DFT results

compound & system & method & remark & theoretical band-gap energy (at the transition state) [eV] \\
\hline
aluminum-substituted ZrO$_2$ in the ferroelectric o-phase (Pca21) with a cation doping level of 12.5%, a compensating vacancy concentration of 3.12% of O sites and sequential dopant filling of adjacent (001) cation layers & stress: 0, cell: Zr$_{28}$Al$_4$O$_{62}$, polarization reversal path: lowest found without constraints, formula units switched: 32 & HSE06 on r2SCAN+rVV10 geometries & the polar phase is strongly distorted & 5.4 \\